First-principles data

When the band of the Si-Ge stretch of GeH3 bonded to Si (mixed with the motion of the slab's own bonds; 2 modes per cell) at the reacting site after the step Ge2H6(g) → GeH3* + GeH3* (at the two atoms of one dimer (bare Si and bare Si)) on otherwise H-covered Si0.5Ge0.5(001)-2×1 (2.5 nm² cell) is calculated with PBEsol (remark: the product may have lower forms), the intensity-weighted band center in the harmonic approximation is 402 cm-1.
When As on Ga's site next to B on Ga's site in zinc-blende GaAs in F-43m (charge +2, Cs symmetry, local vibrational mode: the 2nd highest of 3) is calculated with r2SCAN, the harmonic wavenumber ν̃ is 500 cm-1, the vibrational wavenumber in the harmonic approximation using a cell with 64 sites and a single k point is 511 cm-1 and the harmonic local-mode frequency with boron-10 substituted for the defect's boron-11 atom is 522 cm-1.
When the band of the symmetric Mo-N stretch of N bonded to three Ga and Mo (mixed with the Ga-N stretch of N bonded to three Ga and Mo; one mode per cell) at the reacting site after the step MoO2Cl2 → MoO2Cl* + Cl* on pristine GaN(10-10) (supercell cross-section 1.0 nm²) is calculated with rev-vdW-DF2 (remark: the product may have lower forms), the band position (harmonic approximation) is 671 cm-1.
We ran r2SCAN+rVV10 on a gain peak (mostly the antisymmetric C-H stretch of CH3 bonded to N; the 5th highest in wavenumber of 5 such) in the infrared difference spectrum (after less before, reacting groups only, field normal to the surface, 20 cm-1 line width) of the step Hf(NMe2)4 → Hf(NMe2)3* + NMe2* on bare aluminum (111) substrate (supercell cross-section 1.1 nm²) (remark: such values missed their lab check in r2SCAN+rVV10; the product may have lower forms) and found that its band position (harmonic approximation) is 2966 cm-1.
When a F dopant on a Te site next to a Cd vacancy in cubic cadmium(II) telluride (charge -1, Cs symmetry, local vibrational mode: the 2nd highest of 2) is calculated with HSE06 at r2SCAN's lattice, the vibrational wavenumber in the harmonic approximation using a cell with 64 sites and a single k point is 194 cm-1.
We ran PBEsol on the band of the antisymmetric deformation of CH3 bonded to N (the higher in wavenumber of 2 such; 2 modes per cell) at the reacting site after the step SiMe3(NMe2) → SiMe3* + NMe2* on bare silver (111) substrate (supercell cross-section 1.2 nm²) (remark: such values missed their lab check in r2SCAN+rVV10; the product may have lower forms) and found that its intensity-weighted band center in the harmonic approximation is 1414 cm-1.
When the band of the umbrella of CH3 bonded to N (4 modes per cell) at the reacting site before the step N-Hf(NH2)(NMe2)2* + NH3 → N-Hf(NH2)2(NMe2)* + HNMe2 (earlier: Hf(NMe2)4 binds at N-H and loses NMe2 as HNMe2, then NH3 replaces the grafted group's NMe2 with NH2, releasing HNMe2) on β-Si3N4(0001) with 6.0 NH2 and 6.0 NH per nm² (1.5 nm² cell) is calculated with PBEsol (remark: such values missed their lab check in r2SCAN+rVV10), the intensity-weighted band center in the harmonic approximation is 1372 cm-1.
When a B dopant on an Al site next to an Y dopant on an Al site in wurtzite aluminium nitride in #186 (charge -1, Cs symmetry, local vibrational mode: the highest of 3, mainly a stretch of N-B) is calculated with HSE06 at r2SCAN's lattice, the harmonic wavenumber ν̃ is 986 cm-1.
When the band of the symmetric Si-Cl stretch of Cl bonded to Si (mixed with the Si-Si stretch of Si bonded to three Cl and Si; the highest in wavenumber of 3 such; one mode per cell) at the reacting site before the step O-Si(SiCl3)Cl2* + H2O → O-Si(SiCl3)Cl(OH)* + HCl (earlier: Si2Cl6 binds at O-H and loses Cl as HCl; SiCl3 = trichlorosilyl) on amorphous InGaZnO4 with 6.9 OH/nm² (supercell cross-section 1.2 nm²) is calculated with rev-vdW-DF2 (remark: such values missed their lab check in r2SCAN+rVV10; one small patch, and a learned potential made the glass), the band position (harmonic approximation) is 586 cm-1.
We ran PBEsol on the band of the Hf-O stretch of O bonded to two Al and Hf (mixed with the Al-O stretch of O bonded to two Al and Hf; one mode per cell) at the reacting site before the step O-HfCl3* + H2O → O-HfCl2(OH)* + HCl (earlier: HfCl4 binds at O-H and loses Cl as HCl) on (0001)-oriented α-Al2O3 with a hydroxylated surface (15.3 bridging OH sites/nm²) (supercell cross-section 1.4 nm²) (remark: such values missed their lab check in r2SCAN+rVV10) and found that its band position (harmonic approximation) is 738 cm-1.
When the band of the Si-O stretch of OH bonded to Si (the lower in wavenumber of 2 such; 2 modes per cell) at the reacting site after the step O-SiMe3* + Sn(NMe2)4 → O-Sn(NMe2)3* + SiMe3(NMe2) (earlier: SiMe3(NMe2) binds at O-H and loses NMe2 as HNMe2) on (101) surface of α-cristobalite SiO2 with 4.9 Q³ silanols/nm² (supercell cross-section 1.6 nm²) is calculated with PBEsol (remark: such values missed their lab check in r2SCAN+rVV10; the product may have lower forms), the intensity-weighted band center in the harmonic approximation is 897 cm-1.
We ran PBEsol on the band of the antisymmetric Mo-O stretch of O bonded to In and Mo (2 modes per cell) at the reacting site after the step MoO2Cl2 → MoO2Cl* + Cl* on clean bixbyite In2O3(111) (supercell cross-section 1.8 nm²) (remark: such values missed their lab check in r2SCAN+rVV10; other bonds also changed, which the equation doesn't show; the product may have lower forms) and found that its intensity-weighted band center in the harmonic approximation is 867 cm-1.
When Al on Hf's site next to Si on Hf's site in HfZrO4 in Pc (polar orthorhombic phase, Hf and Zr in alternate (001) planes, charge -1, C1 symmetry, local vibrational mode: the highest of 3) is calculated with r2SCAN (remark: its lab check passed, but had no case like this), the harmonic wavenumber ν̃ is 913 cm-1, the harmonic vibrational frequency with silicon-30 substituted for the defect's silicon-28 atom is 902 cm-1 and the harmonic wavenumber after ¹⁶O → ¹⁸O isotopic substitution of one oxygen atom 1.64 Å from the defect's silicon is 901 cm-1.
When the band of the bend of CH bonded to two C and two Mo (mixed with the C-C stretch of CH bonded to two C and Mo; the highest in wavenumber of 7 such; one mode per cell) at the reacting site before the step C5H5* + H* → CpH (earlier: CpH dissociates at a bond to H) on bare Mo(110) (1.1 nm² cell) is calculated with PBEsol (remark: such values missed their lab check in r2SCAN+rVV10), the band position (harmonic approximation) is 1306 cm-1.
When a P-on-Ga antisite defect in zincblende gallium monophosphide (charge +1, Td symmetry, local vibrational mode: the highest of 2, mostly of atoms other than the defect's P, in a phonon gap) is calculated with RPBE at r2SCAN's lattice (remark: its lab check passed, but had no case like this; the cell may be too small), the vibrational wavenumber in the harmonic approximation using a cell with 64 sites and a single k point is 282 cm-1.
We ran RPBE on a Ta dopant on a Mo site next to an interstitial H atom in molybdenite (moly disulfide) in #194 (2H polytype, at the measured lattice, charge 0, C2v symmetry, local vibrational mode: the 2nd highest of 4) and found that its harmonic wavenumber ν̃ is 1522 cm-1.
When the band of the antisymmetric Mo-Cl stretch of Cl bonded to Mo and Rh (one mode per cell) at the reacting site after the step MoCl5 → MoCl4* + Cl* on bare rhodium (111) substrate (supercell cross-section 1.0 nm²) is calculated with rev-vdW-DF2 (remark: such values missed their lab check in r2SCAN+rVV10; the product may have lower forms), the band position (harmonic approximation) is 308 cm-1.
When a N dopant on a C site next to a P dopant on a Si site in 4H-carborundum in #186 (4H polytype, charge 0, Cs symmetry, local vibrational mode: the 2nd highest of 3, mostly of atoms other than the defect's P and N, in a phonon gap) is calculated with r2SCAN (remark: its lab check passed, but had no case like this), the harmonic wavenumber ν̃ is 695 cm-1 and the harmonic wavenumber for ¹²C → ¹³C isotopic substitution at a site 1.80 Å from the P atom of the defect is 689 cm-1.
We ran PBEsol at r2SCAN's lattice on an Al dopant on a Si site next to a Ti dopant on a Hf site in hafnon (hafnium(IV) silicate) (charge -1, Cs symmetry, local vibrational mode: the highest of 2, in a phonon gap) (remark: its lab check passed, but had no case like this) and found that its harmonic wavenumber ν̃ is 815 cm-1.
When the band of the symmetric Ge-Si stretch of SiH2 bonded to two Ge (one mode per cell) at the reacting site before the step SiH2* → SiH* + H* (bridging neighbouring atoms of two dimers in one row (Ge and Ge)) on otherwise clean Si(001) (2 × 1), top layer Ge (supercell cross-section 2.4 nm²) is calculated with PBEsol (remark: less sure, as it couples to atoms that were held), the band position (harmonic approximation) is 307 cm-1.
We ran r2SCAN+rVV10 on the band of the skeletal bend at Mo bonded to Cl and four O (mixed with the skeletal bend at Hf bonded to seven O; one mode per cell) at the reacting site before the step O-H* + O-MoO2Cl* → (O)2MoO2* + HCl (earlier: MoO2Cl2 binds at O-H and loses Cl as HCl) on hydroxylated monoclinic HfO2(-111) slab carrying 2.3 bridging and 2.3 terminal OH groups per square nanometer (supercell cross-section 1.3 nm²) (remark: such values missed their lab check in r2SCAN+rVV10; other bonds also changed, which the equation doesn't show; less sure, as it couples to atoms that were held) and found that its band position (harmonic approximation) is 305 cm-1 and its harmonic wavenumber ν̃ of the deuterated analogue (D instead of H) is 304 cm-1.
When a Ge dopant on a Zr site next to a Si dopant on a Zr site in m-zirconium(IV) oxide (charge -2, C1 symmetry, local vibrational mode: the 2nd highest of 3) is calculated with RPBE at r2SCAN's lattice (remark: its lab check passed, but had no case like this; the structure may be metastable in r2SCAN), the harmonic wavenumber ν̃ is 876 cm-1.
We ran r2SCAN+rVV10 on the band of the symmetric Co-O stretch of O bonded to two Co and Mo (one mode per cell) at the reacting site after the step MoO2Cl2 → MoO2Cl* + Cl* on bare cobalt (0001) substrate (supercell cross-section 0.8 nm²) (remark: such values missed their lab check in r2SCAN+rVV10; the product may have lower forms) and found that its band position (harmonic approximation) is 324 cm-1.
When the band of the umbrella of CH3 bonded to Ir (one mode per cell) at the reacting site after the step Pt(MeCp)Me3 → Pt(MeCp)Me2* + Me* on bare iridium (111) substrate (supercell cross-section 1.0 nm²) is calculated with rev-vdW-DF2 (remark: such values missed their lab check in r2SCAN+rVV10; other bonds also changed, which the equation doesn't show; the product may have lower forms), the band position (harmonic approximation) is 1160 cm-1.